Computed values

rhombohedral ordered Hg0.5Cd0.5 (space group R-3m); r2SCAN; density: 11.09 g/cm³; energy above competing phases: 3 meV/atom; cohesive energy: 0.77 eV/atom; states at Fermi level: 0.33 per eV per atom